Calculated properties

formula & symmetry & theory & result \\
\hline
FeCo2AuN & #123 & r²SCAN with spin–orbit coupling & anisotropy constant K 1.87 MJ/m³; magnetic anisotropy energy (MAE) 0.22 meV per magnetic atom; anisotropy field 3.8 T; hardness parameter κ 1.24; upper limit of the energy product 306 kJ/m³ \\
intermetallic CrMn$_2$Co$_3$ & Cmmm, no. 65 & r²SCAN with spin–orbit coupling & anisotropy constant K 0.084 MJ/m³; magnetic anisotropy energy (MAE) 0.0061 meV per magnetic atom; anisotropy field 0.11 T; hardness parameter κ 0.17; upper limit of the energy product 159 kJ/m³ \\
strontium manganese antimonide Sr$_2$MnSb$_2$ & Pnma, no. 62 & r²SCAN with spin–orbit coupling & anisotropy constant K 0.0037 MJ/m³; magnetic anisotropy energy (MAE) 0.0037 meV per magnetic atom \\
intermetallic CrAg$_3$Au$_{12}$ & P4/mmm, no. 123 & r²SCAN with spin–orbit coupling & anisotropy constant K 0.22 MJ/m³; magnetic anisotropy energy (MAE) 0.39 meV per magnetic atom \\
intermetallic CoNiPt$_2$ & P4/mmm, no. 123 & r²SCAN with spin–orbit coupling & anisotropy constant K 2.18 MJ/m³; magnetic anisotropy energy (MAE) 0.36 meV per magnetic atom; anisotropy field 6.6 T; hardness parameter κ 2.00; upper limit of the energy product 137 kJ/m³ \\
intermetallic ScTaFeRu & P4mm, no. 99 & r²SCAN with spin–orbit coupling & anisotropy constant K 0.17 MJ/m³; magnetic anisotropy energy (MAE) 0.066 meV per magnetic atom \\
FeMoO4F & #129 & r²SCAN with spin–orbit coupling & anisotropy constant K -0.24 MJ/m³; magnetic anisotropy energy (MAE) -0.14 meV per magnetic atom \\
intermetallic Pd$_6$PtAu & C2/m, no. 12 & r²SCAN with spin–orbit coupling & anisotropy constant K 3.56 MJ/m³; magnetic anisotropy energy (MAE) 0.39 meV per magnetic atom; anisotropy field 35 T; hardness parameter κ 8.35; upper limit of the energy product 13 kJ/m³ \\
Hf$_2$Fe$_2$Si$_2$C & C2/m, no. 12 & r²SCAN with spin–orbit coupling & anisotropy constant K 0.27 MJ/m³; magnetic anisotropy energy (MAE) 0.077 meV per magnetic atom \\
NiRh9Ir2 & P4/mmm & r²SCAN with spin–orbit coupling & anisotropy constant K -0.17 MJ/m³; magnetic anisotropy energy (MAE) -0.17 meV per magnetic atom \\
intermetallic Zr$_2$TiAl$_3$ & P6$_3$/mmc, no. 194 & r²SCAN with spin–orbit coupling & anisotropy constant K 0.049 MJ/m³; magnetic anisotropy energy (MAE) 0.034 meV per magnetic atom \\
calcium iron iridium phosphide CaFeIrP$_2$ & I$\bar{4}$m2, no. 119 & r²SCAN with spin–orbit coupling & anisotropy constant K 1.86 MJ/m³; magnetic anisotropy energy (MAE) 0.91 meV per magnetic atom \\
barium manganese selenide BaMn$_4$Se$_8$ & R$\bar{3}$m, no. 166 & r²SCAN with spin–orbit coupling & anisotropy constant K 0.23 MJ/m³; magnetic anisotropy energy (MAE) 0.13 meV per magnetic atom; anisotropy field 1.3 T; hardness parameter κ 1.18; upper limit of the energy product 42 kJ/m³ \\
C$_{13}$H$_9$MnNO$_5$ & Imma, no. 74 & r²SCAN with spin–orbit coupling & anisotropy constant K 0.0099 MJ/m³; magnetic anisotropy energy (MAE) 0.020 meV per magnetic atom \\
intermetallic FePd$_4$Cu$_3$ & P4/mmm, no. 123 & r²SCAN with spin–orbit coupling & anisotropy constant K 0.042 MJ/m³; magnetic anisotropy energy (MAE) 0.028 meV per magnetic atom \\
intermetallic Sc$_8$CoAu$_2$ & C2/m, no. 12 & r²SCAN with spin–orbit coupling & anisotropy constant K 0.051 MJ/m³; magnetic anisotropy energy (MAE) 0.073 meV per magnetic atom \\
intermetallic Co$_2$NiPdAl$_4$ & R$\bar{3}$m, no. 166 & r²SCAN with spin–orbit coupling & anisotropy constant K -0.0070 MJ/m³; magnetic anisotropy energy (MAE) -0.0022 meV per magnetic atom \\
TiMn2Ir3 & Cmmm & r²SCAN with spin–orbit coupling & anisotropy constant K 0.40 MJ/m³; magnetic anisotropy energy (MAE) 0.11 meV per magnetic atom; anisotropy field 0.83 T; hardness parameter κ 0.58; upper limit of the energy product 298 kJ/m³ \\
manganese antimonide Mn$_5$Sb$_2$ & Ibam, no. 72 & r²SCAN with spin–orbit coupling & anisotropy constant K 0.23 MJ/m³; magnetic anisotropy energy (MAE) 0.033 meV per magnetic atom \\
intermetallic Mo$_2$CrGa & Ama2, no. 40 & r²SCAN with spin–orbit coupling & anisotropy constant K 0.37 MJ/m³; magnetic anisotropy energy (MAE) 0.13 meV per magnetic atom \\
intermetallic NbMnCo$_2$ & P4/mmm, no. 123 & r²SCAN with spin–orbit coupling & anisotropy constant K 0.25 MJ/m³; magnetic anisotropy energy (MAE) 0.027 meV per magnetic atom; anisotropy field 0.48 T; hardness parameter κ 0.43; upper limit of the energy product 310 kJ/m³ \\
Sc2MnIr3Si4 & P-4m2 & r²SCAN with spin–orbit coupling & anisotropy constant K 0.88 MJ/m³; magnetic anisotropy energy (MAE) 0.86 meV per magnetic atom \\
yttrium nickel silicide YNi$_{10}$Si$_2$ & P4/nmm, no. 129 & r²SCAN with spin–orbit coupling & anisotropy constant K -0.20 MJ/m³ \\
scandium iron antimonide Sc$_6$FeSb$_2$ & P$\bar{6}$2m, no. 189 & r²SCAN with spin–orbit coupling & anisotropy constant K -0.13 MJ/m³; magnetic anisotropy energy (MAE) -0.16 meV per magnetic atom \\
Mn$_3$SbTe$_3$ & P6$_3$/m, no. 176 & r²SCAN with spin–orbit coupling & anisotropy constant K 1.95 MJ/m³; magnetic anisotropy energy (MAE) 0.77 meV per magnetic atom \\
Sc2MnCo2 & Immm & r²SCAN with spin–orbit coupling & anisotropy constant K 0.093 MJ/m³; magnetic anisotropy energy (MAE) 0.015 meV per magnetic atom; anisotropy field 0.38 T; hardness parameter κ 0.56; upper limit of the energy product 73 kJ/m³ \\
intermetallic TiMnAl & Amm2, no. 38 & r²SCAN with spin–orbit coupling & anisotropy constant K 0.016 MJ/m³; magnetic anisotropy energy (MAE) 0.0044 meV per magnetic atom \\
Mg4Co7As6 & Im-3m & r²SCAN with spin–orbit coupling & anisotropy constant K -0.044 MJ/m³; magnetic anisotropy energy (MAE) -0.011 meV per magnetic atom \\
calcium manganese oxide Ca$_5$MnO$_6$ & C2/m, no. 12 & r²SCAN with spin–orbit coupling & anisotropy constant K 0.00 MJ/m³; magnetic anisotropy energy (MAE) 0.00 meV per magnetic atom \\
magnesium manganese fluoride MgMnF$_6$ & P$\bar{3}$1c, no. 163 & r²SCAN with spin–orbit coupling & anisotropy constant K -0.11 MJ/m³; magnetic anisotropy energy (MAE) -0.063 meV per magnetic atom \\
intermetallic VRhPd$_2$ & Pmmn, no. 59 & r²SCAN with spin–orbit coupling & anisotropy constant K 0.17 MJ/m³; magnetic anisotropy energy (MAE) 0.059 meV per magnetic atom \\
Li2EuHfF8 & I-4 & r²SCAN with spin–orbit coupling & anisotropy constant K -0.30 MJ/m³; magnetic anisotropy energy (MAE) -0.27 meV per magnetic atom \\